Calculated properties

Within r2SCAN+rVV10, Cs2CaIBr3 (Immm) is found to have a Cs 5p electron count per atom (filled states) of 6.0, a centre of gravity of the occupied Cs 5p states with respect to the top of the valence band of -6.79 eV, an I 5p electron count per atom (filled states) of 5.7, a centre of gravity of the occupied I 5p states with respect to the top of the valence band of -0.93 eV, a Br 4p electron count per atom (filled states) of 5.8 and a centre of gravity of the occupied Br 4p states with respect to the top of the valence band of -0.84 eV. lanthanum diarsenide (P21/c, No. 14) was studied in r2SCAN+rVV10, where its La 5d electron count per atom (filled states) equals 2.0, its La 4f electron count per atom (filled states) equals 0.2, its centre of gravity of the occupied La 4f states with respect to the top of the valence band equals -1.61 eV, its As 4s electron count per atom (filled states) equals 1.6, its centre of gravity of the occupied As 4s states with respect to the top of the valence band equals -10.41 eV and its As 4p electron count per atom (filled states) equals 3.5.